Calculated properties

At the DFT (r2SCAN) level, In6S7 [No. 11] (ε_biax = -0.75% in the (001) plane) shows a longest distance from In to its first shell of neighbours of 3.078 Å and a strain normal to the (001) plane of 0.726 %.
At the DFT (r2SCAN) level, zinc blende BN shows a median energy of the optical transitions of 13.06 eV.
At the DFT (r2SCAN) level, Ba3CaO4 [No. 65] shows a hole mass (harmonic mean over directions) of 0.950 m_e.
According to DFT (PBEsol), Pt2Al3 [No. 164] (uniaxial strain ε = +1% along [11-20]) has a volume of 15.9 Å³/atom.
At the hybrid DFT (HSE06) level, HfZrGe2O8 [Pm] shows a calculated smallest direct gap of 5.812 eV.
According to DFT (PBEsol), TaNbV2C3 [No. 160] has a density of states within about 0.2 eV of the Fermi level of 0.533 states/eV per atom.
According to r2SCAN+rVV10, ReNb2WSe8 [No. 25] has a volume of 21.2 Å³/atom.
At the hybrid DFT (HSE06) level, Sr2Fe2BiAsN [No. 8] shows a net moment of 0.02 μB/atom.
At the DFT (r2SCAN) level, Mg3HgAg2 [No. 123] shows a reflectance at 589 nm of 85.50 %, a refractive index at 589 nm of 1.143, a refractive index at 193 nm of 0.517 and an extinction coefficient at 193 nm of 1.411.
According to r2SCAN+rVV10, Mg2Be2S3Te [No. 47] has a density of states within about 0.2 eV of the Fermi level of 0.087 states/eV per atom.
At the DFT (PBEsol) level, Nb3WCN2 [No. 44] shows a calculated band gap of 0.00 eV.
At the DFT (PBEsol) level, TiNb3Co8Al4 [No. 221] shows an energy of formation of -0.49 eV/atom.
At the DFT (r2SCAN) level, Ag3Au3In2 [No. 5] (ε_biax = +2% in the (001) plane) shows a volume of 18.6 Å³/atom.
According to BEEF-vdW, SrMg2Ni [No. 63] (remark: doubtful: the k-mesh, or the interpolation on it, may be too coarse) has a density of states within about 0.2 eV of the Fermi level of 0.703 states/eV per atom.
At the DFT (r2SCAN) level, V3FeAl2C2 [No. 156] (ε_biax = +1% in the (0001) plane) shows a density of states within about 0.2 eV of the Fermi level of 0.438 states/eV per atom, a spin polarisation near the Fermi level of -25.11 %, a largest spin moment on one atom of 1.959 μB, an energy relative to the unstrained cell of 2.308 meV/atom and a mean in-plane stress, positive in tension of 3.346 GPa.
According to HSE06+D3(BJ), Hf2Zr2Se7Te [No. 8] (at a pressure of 1.5 GPa) has a volume of 23.5 Å³/atom.